DFT results

Within DD-RSH-CAM, substitutional Re on the La site in hexagonal La2O3 is found to have a distance between Re and its nearest neighbor O in the +4 charge state of 1.84 Å, a displacement of Re from the lattice site in charge state +4 of 0.25 Å, a distance between Re and its nearest neighbor O in the +3 charge state of 1.72 Å, a displacement of Re from the lattice site in charge state +3 of 0.44 Å, a distance between Re and its nearest neighbor O in the +2 charge state of 1.83 Å and a displacement of Re from the lattice site in charge state +2 of 0.44 Å.

Substitutional Re on the Mg site in MgO [Fm-3m] was studied in DD-RSH-CAM, where its distance between Re and its nearest neighbor O in the +5 charge state equals 1.84 Å, its displacement of Re from the lattice site in charge state +5 equals 0.00 Å, its distance between Re and its nearest neighbor O in the +4 charge state equals 1.84 Å, its displacement of Re from the lattice site in charge state +4 equals 0.00 Å, its distance between Re and its nearest neighbor O in the +3 charge state equals 1.93 Å and its displacement of Re from the lattice site in charge state +3 equals 0.01 Å.